{"compound": "amorphous WO3 with 4.1 OH/nm² (model of the native oxide on W)", "system": "reaction O-[C3H9Si]* + MoO2Cl2 → O-MoOCl2(O[C3H9Si])* at a full inhibitor layer of (dimethylamino)trimethylsilane (bound by SiMe3(NMe2) + H* → SiC3H9* + C2H7N; 2.7 per nm²), less one molecule per cell,, 1.46 nm² supercell", "method": "optB88-vdW//r2SCAN+rVV10", "remark": "not checked against measurements; one patch of a glass that a learned potential made", "E_TS − E(separated reactants) [eV]": 0.62, "activation barrier from the adsorbed state [eV]": 1.44, "ΔE_rxn (separated reactants → adsorbed products) [eV]": -0.84}
{"compound": "polar orthorhombic (Pca21) HfO2 with La on 12.5% of the cation sites and compensating vacancies on 3.12% of the O sites", "system": "stress-free, one quasi-random Hf28La4O62 cell", "method": "r2SCAN+rVV10", "mean Z* of La [e]": 4.24, "mean Z* of Hf [e]": 5.16, "mean Z* of O [e]": -2.60}
{"compound": "a-InGaZnO4 (cooling rate 3 K/ps)", "system": "O atom (bonded to 1 In, 1 Ga and 1 Zn at 1.80 to 2.10 Å), no defects, quench #7", "method": "LAK on r2SCAN geometries", "remark": "such values missed their lab check; a learned potential made the glass", "electric quadrupole coupling constant C_Q of the O-17 nucleus [MHz]": 5.23}
{"compound": "baddeleyite (ZrO2)", "system": "zirconium-site aluminum, charge 0, spin 1/2, about C1 symmetry, nucleus: Zr with 7 O at 2.05 to 2.32 Å, 2.32 Å from the atom with the most spin", "method": "HSE06 hybrid DFT", "remark": "a lower, rearranged state exists; the isotropic part is numerically unsure by about 3 MHz; the isotropic part lacks core polarization", "⁹¹Zr principal hyperfine coupling constant of smallest magnitude [MHz]": 7.82, "zirconium-91 principal hyperfine coupling (intermediate in magnitude) [MHz]": 8.31, "zirconium-91 principal hyperfine coupling (largest in magnitude) [MHz]": 9.76}
{"compound": "cubic BAs", "space_group": "F-43m, No. 216", "system": "arsenic-site carbon, at the chemical-potential limit giving the lowest formation energy, Δμ(C) = 0 eV, Δμ(As) = 0 eV (elemental references)", "method": "r2SCAN with HSE06 band edges", "remark": "not checked against measurements", "ΔE_f(q = -1) with the Fermi energy at the VBM [eV]": 2.48, "defect formation energy E^f for a mid-gap Fermi level [eV]": 1.57}
{"compound": "amorphous Ga-Zn-O with Ga:Zn = 1:5", "system": "Zn atom (bonded to 3 O; 3.89 Å from the defect) at an O vacancy holding one H (charge +1; as H on metal; the missing O was bonded to 4 Zn; nearest metals Zn at 1.7 Å, Zn at 2.1 Å, Zn at 2.8 Å, Zn at 3.2 Å and Zn at 3.6 Å)", "method": "LAK on r2SCAN geometries", "remark": "such values missed their lab check; a learned potential made the glass; includes a lasting rearrangement of the glass", "zinc-67 quadrupolar coupling C_Q [MHz]": 51.8}
{"compound": "Rh⁺ + NH2 dissociation channel of gaseous Rh(NH2)⁺", "method": "ωB97M-V//ωB97X-D3(BJ)", "remark": "not checked against measurements; an atom's spin-orbit lowering may be too small", "energy change on dissociation at 0 K [eV]": 2.33}
{"compound": "RhF6 on Al/Rh-terminated RhAl(110)", "method": "RPBE//rev-vdW-DF2", "remark": "the same calculation in rev-vdW-DF2 missed its lab check on binding energies; some starts fell apart, so it may be short-lived", "Gibbs adsorption energy within the harmonic approximation at 200 °C and 10 Pa [eV]": -3.18, "Gibbs adsorption energy within the harmonic approximation at 300 °C and 10 Pa [eV]": -2.95, "Gibbs adsorption energy within the harmonic approximation at 400 °C and 10 Pa [eV]": -2.73}
{"compound": "BaTiO3 in its perovskite form", "system": "(001) film at +2% biaxial strain, space group Amm2", "method": "DFT-LDA", "remark": "not checked against measurements", "strain energy relative to the unstrained cell [meV per formula unit]": 25.6, "avg. in-plane stress (tensile +, compressive −) [GPa]": 3.4}
{"compound": "RuH(CO)2 + H channel of gas-phase RuH2(CO)2 dissociation", "method": "B2GP-PLYP-D3(BJ)//ωB97X-D3(BJ)", "remark": "not checked against measurements", "BDE(0 K) [eV]": 2.93}
{"compound": "wurtzite Al0.75Sc0.25N alloyed with Zn and Hf at 2.08% and 2.08% of the cation sites, respectively", "system": "zero stress, single Al34Sc12HfZnN48 SQS, monodomain state", "method": "r2SCAN meta-GGA", "remark": "not checked against measurements", "e33 [C/m2]": 2.15, "e31 [C/m2]": -0.67, "e15 [C/m2]": -0.27, "thin-film piezoelectric stress constant e31,f (clamped) [C/m2]": -1.78}
{"compound": "In-Ga-Zn oxide (amorphous, 2:2:1 metal atomic ratio)", "system": "O atom (bonded to 1 In, 2 Ga and 1 Zn; 3.42 Å from the defect) at interstitial H (charge +1; as a hydroxyl; nearest metals Ga at 2.2 Å, Ga at 2.5 Å, Ga at 2.7 Å, In at 2.8 Å and Ga at 3.3 Å)", "method": "r2SCAN meta-GGA", "remark": "not checked against measurements; a learned potential made the glass; without the cell's charged background, about 0.2 eV higher per unit of positive charge; with the core hole its sign may differ", "ΔE_B(O 1s, initial state) with respect to the pristine-film O average [eV]": -0.08, "initial-state contribution to the O 1s binding energy shift, referenced to the same atom with no defect present [eV]": 0.01}
{"compound": "Hf atom occupying an Ru site in amorphous Ru50Ta50", "system": "mean of the per-site values", "method": "PBEsol on r2SCAN geometries", "remark": "the same calculation in r2SCAN missed its lab check; a learned potential made the glass; only 2 sites gave a value; sites were chosen for an easy hop of the host's atom", "activation energy offset from ruthenium self-diffusion by vacancy hopping (migration energy difference minus vacancy binding energy) [eV]": -0.81}
{"compound": "gaseous n-C4F9", "system": "name: nonafluorobutyl radical", "method": "binary-encounter-Bethe (BEB) theory on Hartree-Fock orbitals with an ωB97M-V threshold", "peak electron-impact total ionization cross section (TICS) [Å²]": 13.2}
{"compound": "alpha-Al2O3", "system": "aluminum-site calcium, q = -1, defect density 1×10²⁰ cm⁻³, without phonon-carrier scattering", "method": "r2SCAN + T-matrix and Boltzmann transport", "remark": "this method missed its lab check on dopants that give free carriers; the defect's scattering is probably a little low", "average inverse relaxation time for phonon-defect scattering at 2 THz [ns⁻¹]": 0.53, "average inverse relaxation time for phonon-defect scattering at 3 THz [ns⁻¹]": 3.4, "average inverse relaxation time for phonon-defect scattering at 4 THz [ns⁻¹]": 18, "average inverse relaxation time for phonon-defect scattering at 6 THz [ns⁻¹]": 150, "average inverse relaxation time for phonon-defect scattering at 8 THz [ns⁻¹]": 120, "average inverse relaxation time for phonon-defect scattering at 12 THz [ns⁻¹]": 160}
{"compound": "silicon–bromine bond cleavage by HF in aqueous media on a halogen-etched silicon surface modeled as a Si(SiH3)3–Br cluster", "system": "no further explicit waters, etchant at 1 mol/L, direct path with no adduct", "method": "r2SCAN-D4/SMD//B3LYP-D4", "remark": "this method missed its lab check", "overall free-energy barrier ΔG‡ (25 °C, largest climb from the reactants or any earlier minimum) [kJ/mol]": 144.2, "log10 of the Eyring rate constant per bond (s⁻¹) at 25 °C and 1 M etchant": -12.5}